| Crystal | Symmetry | Case | Functional | Remark | Result |
|---|---|---|---|---|---|
| cubic boron monoarsenide | F$\bar{4}$3m, no. 216 | H$_{i}$ defect, charge -1, C3v symmetry, local vibrational mode: the highest of 4, mainly a stretch of B-H | r2SCAN | the neighbours' giving way would lower it by roughly 2% | v = 0 → 1 transition wavenumber in this mode's one-dimensional anharmonic potential 2303 cm⁻¹; anharmonic first-overtone frequency 4492 cm⁻¹; anharmonic fundamental wavenumber with deuterium substituted for hydrogen 1700 cm⁻¹; anharmonic H/D frequency ratio 1.354; relative anharmonic shift from the harmonic wavenumber -4.7 % |
| α-cristobalite SiO$_2$(101) at a single-silanol coverage of 4.9 groups/nm² | - | etch step (*CH2)Si(CH3)3 + HF(g) + NH3(g) → *CH3 + NH3(g) + SiF(CH3)3(g) (HF breaking the last Si-C back bond, with NH3 as the proton's relay), 1.63 nm² cell | r2SCAN+rVV10 | the saddle covers only part of the step | ZPE correction to E$_a$ (adsorbed state → TS) -0.07 eV; zero-point energy difference, transition state minus isolated reactants 0.09 eV |
| thermally activated ALD of ruthenium on Ru(10$\bar{1}$5) using Ru(η5-C5H4Et)(η5-2,4-Me2C5H5)/CH$_3$OH cycles | - | doses: 10 Pa for 2 s then 100 Pa for 10 s, with 5 s purges, dmpd: 2,4-dimethylpentadienyl | a mean-field microkinetic model on RPBE//rev-vdW-DF2 (worse than guessing on published processes) | this model missed its lab check; every site acts as a step edge in the model; the precursor already loosens a ligand as it lands; the model has no sink for the precursor's carbon, so any that stays limits growth; no growth of Ru, with solid C favoured; that may be false, as this functional puts deposition too far uphill | net per-cycle Ru growth at 100 °C 0.00 atoms/nm²; net per-cycle Ru growth at 200 °C 0.00 atoms/nm²; net per-cycle Ru growth at 300 °C 0.00 atoms/nm²; net per-cycle Ru growth at 400 °C 0.00 atoms/nm² |
| monoclinic hafnium(IV) oxide | - | V$_{O}$-Nb$_{Hf}$ pair, charge 0, spin 1/2, on the O site with 4 Hf at a mean 2.20 Å, about C1 symmetry, nucleus: O with 1 Nb at 2.04 Å and 2 Hf at 2.05 to 2.11 Å, 2.04 Å from the atom with the most spin | HSE06 | - | ¹⁷O principal hyperfine coupling constant (smallest in magnitude) 6.15 MHz; intermediate-magnitude principal value of the ¹⁷O hyperfine tensor 7.73 MHz; ¹⁷O HFC principal value A$_{ii}$ (greatest in magnitude) -8.87 MHz; core-polarization contribution to the ¹⁷O isotropic hyperfine coupling constant 2.69 MHz |
| 4H-carborundum | P6$_3$mc, no. 186 | Ca$_{Si}$ defect, 4H polytype, charge -2, on the Si site with 4 C at 1.88 to 1.89 Å | r2SCAN | such values missed their lab check; the frozen core may make Si's shifts 10 to 20% too large | initial-state Si 2p core-level binding energy shift relative to the pristine crystal, averaged over 5 atoms at 3.1 Å from the defect center (lower value of 2 inequivalent site types at that distance) -1.00 eV; silicon 2p initial-state chemical shift in binding energy, referenced to the perfect lattice and averaged over the 4 atoms in the higher-valued of 2 distinct sets lying 3.1 Å from the centre of the defect -0.95 eV; Si 2p initial-state CLS (binding-energy scale, perfect-crystal reference) of one atom at a distance of 3.2 Å from the defect centre -0.89 eV |
| gas-phase ion-pair formation e⁻ + SiMe3(CH2tBu) → SiMe2(CH2tBu)⁺ + CH3⁻ + e⁻ | - | - | CCSD(T)//ωB97X-D3(BJ) | not checked against measurements | thermochemical onset at 0 K 9.80 eV |
| hydroxylated alpha-Al$_2$O$_3$ (0001) surface with 15.3 bridging OH groups per square nanometre | - | reaction O-H* + O-SiH(NMe2)2* → (O)2SiH(NMe2)* + HNMe2 (later ligand exchange; following O-H* + SiH(NMe2)3 → O-SiH(NMe2)2* + HNMe2; the grafted Si is bonded to one O of the surface), 1.37 nm² cell | HSE06-D3(BJ)//r2SCAN+rVV10 | not checked against measurements; other bonds change too | reaction energy including product desorption 0.59 eV |
| monoclinic zirconium(IV) oxide | P2$_1$/c, no. 14 | Sr$_{Zr}$-C$_{O}$ pair, charge +1, spin 1/2, on the O site with 3 Zr at a mean 2.09 Å, about C1 symmetry, nucleus: Zr with 6 O at 2.00 to 2.30 Å and 1 C at 2.43 Å, 2.43 Å from the atom with the most spin | DD-PBE0 on HSE06 geometries | this charge is never the stable one; the isotropic part lacks core polarization | anisotropic component (A∥ − A$_{iso}$)/2 of the ⁹¹Zr hyperfine tensor -5.67 MHz |
| clean Si(111)-2×2 with adatoms | - | reaction PCl3(g) → PCl2* + Cl* (dissociative adsorption; PCl2 goes to the Si adatom and Cl to the Si rest atom) at an adatom and the nearest rest atom (bare Si and bare Si), 1.54 nm² cell | transition-state theory on rev-vdW-DF2//r2SCAN+rVV10 | r2SCAN+rVV10 missed its lab check on barriers | log10 of the reaction rate per free site in s⁻¹ from the gas at 1 Torr and 400 °C 2.3; log10 of the reaction rate per free site in s⁻¹ from the gas at 1 Torr and 600 °C 2.1; log10 of the reaction rate per free site in s⁻¹ from the gas at 1 Torr and 800 °C 2.0; log10 of the reaction rate per free site in s⁻¹ from the gas at 1 Torr and 1000 °C 1.9; log10(k/s⁻¹) from the adsorbed state at 400 °C 9.2; log10(k/s⁻¹) from the adsorbed state at 600 °C 9.8 |
| amorphous In-Ga-Zn-O (In:Ga:Zn = 1:4:1) | - | In atom (bonded to 5 O; to 6 O without the defect; 3.15 Å from the defect) at interstitial H (charge +1; as a hydroxyl; nearest metals Ga at 2.4 Å, Ga at 2.4 Å, Zn at 2.4 Å, Ga at 2.8 Å and Zn at 3.1 Å) | LAK on r2SCAN geometries | such values missed their lab check, which had only other elements; a learned potential made the glass | quadrupole coupling constant C_Q of ¹¹⁵In 202 MHz |
| reaction H2* + Cl* → HCl* + H* on Si-terminated tetragonal WSi2(112) precovered with 8.0 Cl per nm² | - | 1.24 nm² cell | RPBE//rev-vdW-DF2 | the layer has a lower arrangement that the search missed; the barrier may be too high, as the path starts above the reactants' lowest state; the surface itself rearranges; may include a further rebuilding of the surface; DFT didn't follow the whole path | E$_{TS}$(covered) − E$_{TS}$(clean), both relative to the gas phase 1.82 eV |
| amorphous Ga2O3 | - | O atom (bonded to 2 Ga; to 3 Ga without the defect; 1.60 Å from the defect) at interstitial H (charge -1; as a hydroxyl; nearest metals Ga at 2.4 Å, Ga at 2.4 Å, Ga at 2.5 Å, Ga at 3.0 Å and Ga at 3.2 Å) | LAK on r2SCAN geometries | such values missed their lab check; a learned potential made the glass; metals trap two of the electrons | nuclear quadrupole coupling constant C_Q of ¹⁷O 4.45 MHz |
| amorphous InGaZnO$_4$ surface model (OH coverage = 6.9 nm⁻²) | - | band of the antisymmetric C-H stretch of CH3 bonded to C (mixed with the antisymmetric C-H stretch of CH2 bonded to C and Zn; 3 modes per cell) at the reacting site after the step O-H* + ZnEt2 → O-ZnEt* + C2H6, 1.2 nm² cell | PBEsol | one small patch, and a learned potential made the glass; the product may have lower forms | mean bond length ⟨r⟩ of the stretching bonds 1.105 Å |
| O$_2$ on clean monoclinic WO$_3$(001) | - | coverage 0.92 per nm², intact | rev-vdW-DF2//r2SCAN+rVV10 | not checked against measurements | adsorbate binding energy E$_b$ (more negative = stronger binding) -0.20 eV |
| the reaction CH2CCH* → CHCCH* + H* on Ir(100) | - | - | rev-vdW-DF2 | this method missed its lab check | E$_a$ from the adsorbed reactant 1.22 eV |
| initially bare (110)-oriented GaAs after a surface uptake of 4.4 × 10¹⁴ HBr/cm² | - | 1.35 nm² cell | r2SCAN+rVV10 | - | Bader charge state (average net charge) of newly added H attached to 1 As -0.14 e; ⟨d(H–As)⟩ for added H bonded to 1 As 1.503 Å |
| an O vacancy near the interface of amorphous Y2O3 on amorphous SiO2 | - | 1.3 Å into the amorphous Y2O3 from interface 1, total charge 0, reaction: among the atoms of the O vacancy + H2, a step that breaks Y-O, Y-H, Y-O and Y-H and forms Y-H, Y-O, Y-H and Y-H | r2SCAN | one path at one site in one model; a more direct path may be much lower; an end point may not be fully relaxed; more than one step, with one saddle converged; not checked against measurements | relative energy of the transition state (zero: separated neutral site and H$_2$ gas molecule) -0.55 eV |
| aluminium nitride | - | V$_{N}$-Si$_{Al}$ pair, net spin 1 μB at charge -1 and 0 μB at charge -2, in a metastable form at charge -1 | HSE06 | one charge is never the lowest (negative U); such values missed their lab check | emission linewidth at 0 K for hole capture by the -2 charge state 0.50 eV |
| clean diamond C(100)(2×1), symmetric-dimer reconstruction | - | surface C atom (bonded to 3 C, and to C of the adsorbate; 0.1 Å above the adsorbate-free surface's top heavy atom) beside intact adsorbed acetic acid, coverage 0.99 per nm² | HSE06 ΔSCF on r2SCAN+rVV10 geometries | a lower magnetic state wasn't used; at best metastable, as a reacted form is lower | BE(C 1s) relative to E$_{vac}$ of the surface prior to adsorption (single-line experimental calibration) 290.44 eV; C 1s binding energy shift relative to the substrate peak -0.56 eV |
| clean Mo(110) | - | N atom (in C10H24N3W; bonded to 2 C and W) of reacted W(NtBu)2(NMe2)2 (split into C10H24N3W (on Mo) and C2H6N (on Mo)), coverage 0.65 per nm² | RPBE ΔSCF on r2SCAN+rVV10 geometries | its lab check passed, but had no case like this; other products may be lower | N 1s core-level binding energy (CLBE, Fermi-level reference, aligned to one measured peak) 398.49 eV |
| Ni at the fcc Cu Σ13 (431)[$\bar{1}$11] symmetric tilt boundary | - | substituting for Cu 2.2 Å from the boundary plane, one solute atom per 0.98 nm² | r2SCAN | this method missed its lab check | segregation energy ΔE$_{seg}$ from a bulk Cu substitutional site (negative if bound) 0.06 eV |
| the reaction H2* → 2 H* on Rh(100) | - | - | rev-vdW-DF2 | not checked against measurements | energy of reaction with all species adsorbed separately -0.99 eV |
| tantalum(III) nitride | P$\bar{6}$2m, no. 189 | Fe diffusion via vacancies, on Ta's site, paired with a vacancy of Ta | r2SCAN | not checked against measurements; may not be converged with the cell's size | solute–vacancy binding energy (positive = attractive) -0.29 eV |
| hydroxylated anatase TiO$_2$(001) surface (4.7 terminal OH/nm²) | - | Mg atom (in C5H5Mg; bonded to 5 C, and to 3 O of the surface) of the adsorbed product of the step O-H* + MgCp2 → O-Mg(C5H5)* + CpH, coverage 0.78 per nm² | r2SCAN ΔSCF on r2SCAN+rVV10 geometries | not checked against measurements; the real surface's full reconstruction is left out; the product may have lower forms | Mg 2p3/2 XPS shift relative to Mg bonded to 10 C in magnesocene vapor -1.13 eV; initial-state part of the Mg 2p3/2 shift (relative to Mg bonded to 10 C in gaseous MgCp2) -0.20 eV; final-state (screening) part of the Mg 2p3/2 shift (relative to Mg bonded to 10 C in gaseous MgCp2) -0.93 eV |